Simulation summary

When rutile molybdenum dioxide is calculated with LDA, the mean density of states in a window of roughly ±0.2 eV centred on EF is 1.143 states/eV per atom and the largest atomic spin magnetic moment is 0.002 Bohr magnetons. We ran LDA on the (11-20) surface of NiCuAl3 (P-3m1) (4.1 Å film) (remark: doubtful) and found that its mean density of states in a window of roughly ±0.2 eV centred on EF is 0.586 states/eV per atom.